Compound, Space group, Case, Functional, Remark, Result
Cu2O doped to 10^18 cm⁻³ with potassium and grown at 900 °C with the anion chemical potential a fraction 0.4 of the way from the anion-poor to the anion-rich limit, -, -, our DFT code (r2SCAN), -, log10 of the compensating charge density in e/cm³ 16.23
hexagonal Ca2CuCd2P3, "P6_3/mmc, #194", -, "the study of doping limits (r2SCAN+rVV10, against HSE06's band edges)", -, p-type doping limit relative to the valence band maximum -0.40 eV; n-type doping limit (E_CBM − EF) 0.78 eV
C54 TiGe2, Fddd, compare: mixture, BEEF-vdW against the same mixture, -, formation energy from competing phases (BEEF-vdW) 21 meV atom⁻¹
"Pt/Ru(0001), 180 °C, 10000 Pa", -, -, RPBE, -, lowest ΔE for place exchange with the second layer 0.93 eV; forward barrier of the O + H step 0.73 eV; barrier for the reaction of OH with atomic hydrogen 0.31 eV
pyrite-type PtBi2, Pa-3, -, r2SCAN+rVV10, -, net spin moment 0.0 μB/atom
InAs doped to 10^18.85 cm⁻³ with beryllium and grown at 900 °C with the anion chemical potential a fraction 0.54 of the way from the anion-poor to the anion-rich limit, -, -, VASP (PBEsol), -, common logarithm of the number of holes per cubic centimeter 18.88; acceptor ionization energy 0.0147 eV; chemical-potential supersaturation -0.585 eV
cubic YNi, "Pm-3m, #221", -, PBE, -, calculated density 6.30 g cm⁻³; cohesive energy Ec 4.85 eV atom⁻¹; density of states at the Fermi energy 0.70 per eV per atom
rhombohedral Ba3AlSnF5, "R-3m, #166", "element: F, temperature: 800, vacancies: 0", "PET-MAD, by classical dynamics", the mean slope of a curved Arrhenius plot, universal-potential MD activation energy Q for fluorine diffusion in the ideal crystal 0.86 eV